[r2SCAN+U] NaCoH2BP2O9 (P21/c, no. 14): effective density of valence states at 300 K = 5.7e+20 per cm³, distance to the next valence band of its spin = 0.00 eV, distance to the valence top of the other spin = 0.51 eV
[r2SCAN+U] Ni4AmO8 (C2/m, no. 12): effective density of valence states at 300 K = 5.3e+19 per cm³, distance to the next valence band of its spin = 0.08 eV, distance to the valence top of the other spin = 1.15 eV
[r2SCAN+U+rVV10] MoCl5 (P-1): effective density of valence states at 300 K = 1.5e+20 per cm³, distance to the next valence band of its spin = 0.22 eV, distance to the valence top of the other spin = 0.83 eV
[r2SCAN meta-GGA] RbLiHgF6 (P312, no. 149): effective density of valence states at 300 K = 1.8e+21 per cm³, distance to the next valence band of its spin = 0.00 eV, distance to the valence top of the other spin = 0.69 eV
[r2SCAN+rVV10] SrIn2UCl8 (Pmmm, no. 47): effective density of valence states at 300 K = 8.4e+19 per cm³, distance to the next valence band of its spin = 0.21 eV, distance to the valence top of the other spin = 0.03 eV
[r2SCAN+U] FeCrO3 (R-3): effective density of valence states at 300 K = 4.7e+20 per cm³, distance to the next valence band of its spin = 0.10 eV, distance to the valence top of the other spin = 0.82 eV
[r2SCAN+rVV10] C10H14CoN4O8 (P-1): effective density of valence states at 300 K = 6.9e+20 per cm³, distance to the next valence band of its spin = 0.00 eV, distance to the valence top of the other spin = 0.17 eV
[r2SCAN+rVV10] Cs2LaPuSe4 (P2/m, no. 10): effective density of valence states at 300 K = 5.6e+19 per cm³, distance to the next valence band of its spin = 0.03 eV, distance to the valence top of the other spin = 1.15 eV